formula, system, method, remark, result
bare MgO(100), "etch step CH3F(g) → CH3 (on 1 O) + F (on 1 Mg) (CH3F breaking its C-F bond), 1.41 nm² cell", r2SCAN+rVV10, charges from the smooth valence density, Bader charge of the reacting Mg atom at the transition state 1.69 e; Bader charge of the reacting O atom at the transition state -1.43 e; Bader charge of the reacting C atom at the transition state 0.06 e; Bader charge of the reacting F atom at the transition state -0.72 e
a-InGaZnO4 with 6.9 OH/nm², "reaction O-Mg(C5H5)* + H2O → O-Mg(OH)* + CpH (co-reactant's ligand exchange; following O-H* + MgCp2 → O-Mg(C5H5)* + CpH; the grafted Mg is bonded to one O and one OH of the surface), slab model with a 1.16 nm² lateral cell", r2SCAN+rVV10, one patch of a glass that a learned potential made, Bader charge of the reacting Mg atom at the transition state 1.75 e; Bader charge of the reacting O atom at the transition state -1.33 e; Bader charge of the reacting H atom at the transition state 0.37 e
low-cristobalite SiO2(101) with 4.9 single silanol groups per square nanometre, "reaction O-Mg(C5H5)* + H2O → O-Mg(OH)* + CpH (co-reactant's ligand exchange; following O-H* + MgCp2 → O-Mg(C5H5)* + CpH; the grafted Mg is bonded to one O and one OH of the surface), slab model with a 1.63 nm² lateral cell", r2SCAN+rVV10, -, Bader charge of the reacting Mg atom at the transition state 1.76 e; Bader charge of the reacting O atom at the transition state -1.28 e; Bader charge of the reacting H atom at the transition state 0.41 e